At the B3LYP-D4/C-PCM with no outer waters level, aqueous [Au(C2H6NO)(H2O)2]²⁺ (square planar, singlet, ligand bound by 1 alcohol O and 1 amine N; ligand, in any protonation state: ethanolamine) shows an Au–O (ligand alcohol) bond distance of 1.953 Å, a d(Au–N_amine) of 2.022 Å, a r_min(Au–O_water) of 2.069 Å and a longest Au–O(H2O) bond of 2.084 Å.